DFT results

## bare α-quartz SiO2(0001), closed by siloxane bridges, reaction Sn(NMe2)4 → Sn(NMe2)3* + NMe2* (dissociative adsorption), A = 1.44 nm² per surface cell
r²SCAN+rVV10 results
ZPE shift of the forward reaction barrier, from the adsorbed state: 0.02 eV
ZPE contribution to the saddle-point energy relative to the separated reactants: 0.03 eV
ΔE_ZPE of adsorption, prior to reaction: 0.01 eV